DFT results

sinoite (N$_2$OSi$_2$), defect pair of a C substitutional on N and a P substitutional on Si, charge -1, spin 1/2, about C1 symmetry, nucleus: Si with 1 O at 1.63 Å and 3 N at 1.71 to 1.74 Å, 3.0 Å from the atom with the most spin
functional: PBEsol on HSE06 geometries
remark: this charge is never the stable one
Voronoi spin population of the atom: 0.014 electrons